r2SCAN+U run on VMgO2 (space group I41/amd, no. 141), neutral vanadium-site vacancy finished: change of the net moment by a vacancy = 3.24 μB
DFT-HSE06 run on Mg2GeO4 (space group Fd-3m) finished: calculated least direct gap = 5.25 eV, density = 4.39 g/cm³, energy above competing phases = -14 meV/atom [experiment: density = 4.389 g/cm³ (spinel, single crystal, 298 K); Mg2GeO4 (spinel, Fd-3m): optical gap = 5.1 eV (film, spectroscopic ellipsometry)]
DFT-HSE06 run on Y16C7SbS8 (space group P-1, no. 2) finished: volume = 19.7 Å³ per atom
DFT-HSE06 run on ordered InSe0.75S0.25 (space group P63mc, no. 186) finished: calculated least direct gap = 1.28 eV
r2SCAN+rVV10 run on MgRh2Sb (space group Fm-3m), (331) surface finished: surface energy = 1.19 J/m²
DFT-r2SCAN run on In2TeSe4 (space group I4/m) finished: density = 5.35 g/cm³, energy above competing phases = 0 meV/atom, cohesive energy = 2.95 eV/atom
DFT-r2SCAN run on Sc2GeN (space group P63/mmc, no. 194), He at an interstitial site finished: binding energy of one added He atom = -2.18 eV, volume that one added He atom takes up = 9.0 Å³, change of the cell's net moment with one He atom added = 0.00 μB
DFT-r2SCAN run on Ti3O (space group P312, no. 149) finished: shear modulus = 75 GPa, Young's modulus = 196 GPa
DFT-HSE06 run on AlCd2CuS4 (space group Cm, no. 8) finished: net moment = 0.00 μB per atom
r2SCAN+U (on a learned potential's structures, which DFT didn't relax again where its forces were small, with any size correction from that potential's own relaxations) run on MnLaSbO6 (space group P312, no. 149), ion: Cu, by: interstitial, directions: 1 finished: migration barrier for interstitial Cu along the easiest path = 0.55 eV
DFT-r2SCAN run on Ir2Ba2O7 (space group Imm2, no. 44) finished: energy of formation = -1.55 eV per atom
DFT-HSE06 run on BeCa7Ge16O40 (space group P1, no. 1) finished: energy of formation = -2.10 eV per atom